Calculated properties

* tetragonal Ga₃Rh(100) surface (P4₂/mnm), terminated by a half-occupied layer of Ga over 2 Ga and Rh: r²SCAN mean in-plane tensile surface stress 0.7 N/m
* orthorhombic NiEuGe₂(110) surface (Cmcm), terminated by Eu over Ge: r²SCAN mean in-plane tensile surface stress 1.3 N/m